{"formula": "lithium zinc arsenide", "sg": "P6₃mc", "xc": "PET-OMAD-S (machine-learned potential)", "bulk modulus [GPa]": 60}
{"formula": "YNiSi", "sg": "P4/nmm", "xc": "HSE06 hybrid DFT", "bulk modulus [GPa]": 103}
{"formula": "calcium pyrophosphate", "sg": "C2/m", "xc": "DFT (PBEsol)", "bulk modulus [GPa]": 96}
{"formula": "In3GaAsSb3", "sg": "R3m", "xc": "DFT-LDA", "bulk modulus [GPa]": 51}
{"formula": "CaMnBrCl₅", "sg": "P1", "xc": "rVV10", "bulk modulus [GPa]": 16}
{"formula": "LaScGa₂", "sg": "P4/mmm", "xc": "PET-OMat-S (machine-learned potential)", "bulk modulus [GPa]": 62}
{"formula": "LaAuAs", "sg": "P6₃/mmc", "xc": "HSE06 hybrid DFT", "bulk modulus [GPa]": 90}
{"formula": "FeIr₂Mg₃", "sg": "P4/mmm", "xc": "DFT (PBEsol)", "remark": "not the ground state", "bulk modulus [GPa]": 122}
{"formula": "SrCaMgAsBi", "sg": "Cmc2₁", "xc": "PET-OMAD-S (machine-learned potential)", "bulk modulus [GPa]": 35}
{"formula": "B2Al2NAsP2", "sg": "C2", "xc": "PET-OMat-S (machine-learned potential)", "bulk modulus [GPa]": 128}
{"formula": "Bi₃FeO", "sg": "Pm3̄m", "xc": "DFT (PBEsol)", "remark": "not the ground state", "bulk modulus [GPa]": 74}
{"formula": "Na₂GaI₃", "sg": "Immm", "xc": "PET-MAD-S 1.6 (machine-learned potential)", "bulk modulus [GPa]": 17}
{"formula": "BaMgAu₂Ga₂", "sg": "P3̄m1", "xc": "MACE-MPA-0 (machine-learned potential)", "bulk modulus [GPa]": 54}
{"formula": "TiCo₄Ag₃", "sg": "I4/mmm", "xc": "EAM (force field)", "bulk modulus [GPa]": 150}
{"formula": "TaPtGa", "sg": "P6₃/mmc", "xc": "HSE06 hybrid DFT", "bulk modulus [GPa]": 217}
{"formula": "Ti₃MoC₄", "sg": "R3̄m", "xc": "GFN1-xTB (tight binding)", "bulk modulus [GPa]": 230}
{"formula": "Mg6HgO7", "sg": "Immm", "xc": "PET-OMAD-S (machine-learned potential)", "bulk modulus [GPa]": 148}
{"formula": "Mg2HgSn", "sg": "Fm-3m", "xc": "DFT (PBEsol)", "bulk modulus [GPa]": 50}
{"formula": "NbFe₂", "sg": "I4/mmm", "xc": "PET-OMat-S (machine-learned potential)", "bulk modulus [GPa]": 167}
{"formula": "SrPd₃PtAg", "sg": "R3m", "xc": "PET-OMAD-S (machine-learned potential)", "bulk modulus [GPa]": 125}
{"formula": "Ba₂ScHfO₆", "sg": "Fm3̄m", "xc": "DFT-LDA", "bulk modulus [GPa]": 155}
{"formula": "Ti4AuIn3", "sg": "P4/mmm", "xc": "DFT (PBEsol)", "bulk modulus [GPa]": 117}
{"formula": "Mg₂RuGa₃", "sg": "R3̄m", "xc": "SevenNet-l3i5 (machine-learned potential)", "bulk modulus [GPa]": 99}
{"formula": "MgTiRhGa", "sg": "F4̄3m", "xc": "DFT (PBEsol)", "bulk modulus [GPa]": 143}